First-principles data

clean Ru(0001) surface, C atom (in C12H10Mo; bonded to 2 C and Mo, and to 2 Ru of the surface; one of 2 alike) of reacted Mo(C6H6)2 (split into C12H10Mo (on Ru) and 2 × H (on Ru)), coverage 0.99 per nm² / r2SCAN ΔSCF on r2SCAN+rVV10 geometries (remark: not checked against measurements; other products may be lower) / core-level C 1s binding-energy shift (relative to C bonded to H, 2 C and Mo in gaseous Mo(C6H6)2, after adding the adsorbate-free surface's work function) -0.84 eV / initial-state part of the C 1s shift (relative to C bonded to H, 2 C and Mo in gaseous Mo(C6H6)2, after adding the adsorbate-free surface's work function) 1.81 eV / final-state (screening) part of the C 1s shift (relative to C bonded to H, 2 C and Mo in gaseous Mo(C6H6)2, after adding the adsorbate-free surface's work function) -2.65 eV
the reaction (CH3)3CNH2* → CH3C(CH3)CH3* + NH2* on Mo/N-terminated β-Mo2N(001) / RPBE//rev-vdW-DF2 (remark: not checked against measurements) / ΔE$_{rxn}$ (species adsorbed separately) 0.04 eV
Ge–Si bond cleavage in GeHF$_2$-SiH$_3$ (a cluster model of SiGe) by OH⁻ in aqueous solution, 3 further explicit waters, etchant at 1 mol/L, associative path / ωB97M-V/SMD//B3LYP-D4 (remark: this method missed its lab check; rough, as its top isn't a saddle; ωB97M-V's barriers for Ge and SiGe are far above those from measured etch rates) / gas-phase electronic component of the free-energy barrier at 25 °C 134.9 kJ mol⁻¹ / contribution of implicit solvation to the free energy of activation at 25 °C 10.6 kJ mol⁻¹ / ΔZPE term of the free-energy barrier ΔG‡ at 25 °C -10.5 kJ mol⁻¹ / thermal correction to ΔH‡ at 25 °C (ZPE not included) -0.8 kJ mol⁻¹ / −TΔS‡ at 25 °C -2.6 kJ mol⁻¹
gas-phase dissociative ionization e⁻ + SiMeI3 → SiMeI2⁺ + I + 2 e⁻ / B2GP-PLYP-D3(BJ)//ωB97X-D3(BJ) (remark: not checked against measurements) / thermodynamic energy threshold E$_{thr}$ at 0 K 9.94 eV
(3-aminopropyl)triethoxysilane adsorbed on bare Co(0001), coverage 0.68 per nm², intact / vdW-DF2 (remark: the same calculation in r2SCAN+rVV10 missed its lab check; at best metastable, as a reacted form is lower in r2SCAN+rVV10) / electronic adsorption energy ΔE$_{ads}$, exothermic negative -1.33 eV
InGaZnO$_4$ with an amorphous structure, O atom (bonded to 2 In and 2 Zn; 2.67 Å from the defect) at interstitial H (charge +1; as a hydroxyl; nearest metals Ga at 2.4 Å, Zn at 2.5 Å, Zn at 2.7 Å, Zn at 2.8 Å and Ga at 3.0 Å) / LAK on r2SCAN geometries (remark: such values missed their lab check; a learned potential made the glass) / ¹⁷O quadrupolar coupling constant C_Q -2.77 MHz
product complex of the gas-phase reaction Al(CH3)3 + Si(OH)3(Si(OH)3) → Al(Si(OH)3)(CH3)2 + Si(OH)3(CH3), singlet; second reactant: a molecular model of an oxygen vacancy, which is an Si-Si bond; surface modeled: silica / PW6B95-D3(BJ)//ωB97X-D3(BJ) (remark: not checked against measurements) / ΔH(298 K) relative to separated reactants -142.0 kJ mol⁻¹
180° polarization domain wall on the (100) plane of orthorhombic HfO$_2$ (space group No. 29, Pca2_1), with the tetragonal pattern reversed and the polar layers in register, strained across the polar axis by 0% along a and +1.5% along b / HSE06 on r2SCAN+rVV10 geometries (remark: not checked against measurements) / domain wall energy 343.7 mJ/m² / coherent wall-motion barrier per step with O passing through the cation plane 28.8 mJ/m²
organosilicate glass (SiCOH) with two methyl groups to three Si (modelled as Si27C18O45H54), reaction Si-O + HCl → Si-Cl + H-O of one molecule with one Si-O bond, at one 1.62 Å bond picked as typical, with the attacked Si bonded to 3 O and 1 C, and the leaving O to 2 Si at an angle of 150° to the bond / r2SCAN+rVV10 (remark: this method missed its lab check on reaction energies; the glass is a bond-switching model) / overall reaction energy from the free gas molecule and guest-free glass to the product (negative if downhill) 0.49 eV
the reaction Al(C2H5)2* + CuCl* → Al(C2H5)2Cl* + Cu* on Al-terminated θ-CuAl2(001) / harmonic transition-state theory on rev-vdW-DF2 (remark: this method missed its lab check on barriers) / 200 °C forward rate constant per site at unit coverages, log10(k/s⁻¹) 7.8 / 300 °C forward rate constant per site at unit coverages, log10(k/s⁻¹) 8.6 / 400 °C forward rate constant per site at unit coverages, log10(k/s⁻¹) 9.2
hydrolytic cleavage of the silicon–carbon bond in Si(OH)$_3$-CH$_2$SiH$_3$ (a molecular model for SiC or SiCO) by liquid water, 2 further explicit waters, in pure water, direct path with no adduct / r2SCAN-D4/SMD//B3LYP-D4 (remark: this method missed its lab check; the change with temperature is unreliable) / log10 of the Eyring rate constant per bond (s⁻¹) in pure water at 80 °C -14.1 / log10 of the Eyring rate constant per bond (s⁻¹) in pure water at 160 °C -10.8
[Cr(NH$_3$)$_6$]3+ cation in aqueous media, octahedral, quartet / B3LYP-D4/C-PCM with no outer waters / r(Cr–NH₃) 2.092 angstrom